Crystal, Method, Log10 of the permeability in mol/(m s Pa^½)
H in Cu with 200 ppm Y at 300 °C, PBE with harmonic transition-state theory and trapping, -13.96
"H in vacancy-containing Pd (c_vac = 100 ppm, T = 25 °C)", PBE with harmonic transition-state theory and trapping, -8.167
D in an Ir-based matrix with 220 ppm Ru solute (T = 530 °C), PBE with harmonic transition-state theory and trapping, -15.91